Computed values

We ran HISS on a regular Si-Si bond with added 2 H near the interface of nitrided SiO2 on Si(001) (1.2 Å into the Si from interface 1) (remark: one site in one model; shallow levels aren't counted) and found that its stable charge state throughout the Si band gap is 0.00 e. When a Si dangling bond (backed by three Si, a centre of the Pb family) with added F near the interface of Si4O5N2 on Si(001) (0.9 Å into the Si from interface 1) is calculated with HISS (remark: one site in one model; shallow levels aren't counted; a lower structure may be missing), the stable charge state throughout the Si band gap is 0.00 e. When an O vacancy with added H near the interface of La-doped HfO2/SiO2 on Si(001) (0.2 Å into the amorphous HfO2 from interface 2, the first interface of SiO2 with HfO2) is calculated with TASK (remark: one site in one model; shallow levels aren't counted; includes a wider rearrangement of the stack), the stable charge state throughout the Si band gap is 1 e.